Simulation summary

[GGA-PBEsol] FeB-type YNi (Pnma): calculated band gap = 0.00 eV
[GGA-PBE] Hg3Zn3SSe5 (P3m1): calculated band gap = 0.00 eV